First-principles data

Task: estimate the PET-OMAD-S (machine-learned potential) result for ordered GaSn₀.₇₅Si₀.₂₅ (I4̄2m, no. 121).
Answer: elastic constant C11 85.96 GPa, elastic constant C12 47.16 GPa, elastic constant C13 35.62 GPa, elastic constant C33 98.44 GPa and elastic constant C44 4.69 GPa

Q: What does PET-OMat-S (machine-learned potential) give for InMo₃Se₃ (P6₃/m, no. 176) (-1.5% [112̄0] uniaxial strain)?
A: The volume per atom is 22.8 Å3/atom.

Task: estimate the rSCAN result for a sheet of ordered W₀.₅Mo₀.₅Se₂ (remark: doubtful: it includes the strain energy of another functional's geometry).
Answer: formation energy per atom -0.67 eV per atom

Task: estimate the PBE result for PbTiO3 (Amm2) (+1% biaxial strain in the (001) plane).
Answer: maximum distance from Ti to its first-shell neighbors 2.001 Å and lattice strain perpendicular to the (001) planes -0.655 %

Task: estimate the LDA result for MoCo2Al (Fm-3m).
Answer: density of electronic states g(E) within roughly 0.2 eV on either side of the Fermi level 1.140 states/eV per atom, average Fermi velocity 2.089 10⁵ m/s, spin polarization ratio near the Fermi energy -33.68 %, elastic constant C11 241.3 GPa, elastic constant C12 244.3 GPa and elastic constant C44 121.2 GPa

Task: estimate the PBEsol result for SnNaFBr₂ (P4/mmm, no. 123).
Answer: volume per atom 30.5 Å3/atom

Task: estimate the MACE-MPA-0+D3(BJ) (machine-learned potential) result for Mo2S3Se (P3m1) (-3% uniaxial strain along [1-100]).
Answer: lowest q = 0 optical phonon frequency ν_opt (minus sign if imaginary) 19.39 cm⁻¹

Q: What does GLLB-SC give for Ge₅HfN₈ (I4̄, no. 82)?
A: The harmonic mean of the directional hole effective masses is 1.149 m_e.

Task: estimate the vdW-DF-C09 result for Cs₂FBr (P4/mbm, no. 127).
Answer: lowest q = 0 optical phonon frequency ν_opt (minus sign if imaginary) 15.56 cm⁻¹

Q: What does MACE-MPA-0 (machine-learned potential) give for copper(II) sulfate (Pnma, no. 62)?
A: The formation energy per atom is -1.22 eV per atom.
When CuSO4 (Pnma) is measured, the formation enthalpy is -771.4 kJ/mol (orthorhombic).

Q: What does PBE+D3(BJ) give for ZrS2 (P-3m1) (on the lattice of TiS2)?
A: The mean NN distance is 2.493 Å and the mean Zr-site bond distance (CN = 6) is 2.493 Å.

Q: What does r2SCAN give for Co₂LiF₆ (P4₂nm, no. 102)?
A: The net spin moment is 0.06 μ_B/atom.

Task: estimate the PBEsol result for NbHfCSi (R3m, no. 160).
Answer: density of electronic states g(E) within roughly 0.2 eV on either side of the Fermi level 0.698 states/eV per atom and average Fermi velocity 3.433 10⁵ m/s

Q: What does PBE+D3(BJ) give for wurtzite gallium(III) arsenide (P6₃mc, no. 186)?
A: The calculated energy band gap is 0.39 eV.
When GaAs (phase not stated) is measured, the band gap is 1.43 eV (low-temperature grown).

Q: What does PBE0 give for ordered Hf₀.₅Zr₀.₅O₂ (P4̄m2, no. 115) (+2.25% [001]/[110] shear strain)?
A: The calculated energy band gap is 6.73 eV.

Q: What does PBE+D3(BJ) give for LiHP₂O₆ (R32, no. 155)?
A: The formation energy per atom is -1.56 eV per atom.